First-principles data

TaVC (space group P3m1), (11-20) surface, 6.0 Å film
functional: WC
work function φ: 3.23 eV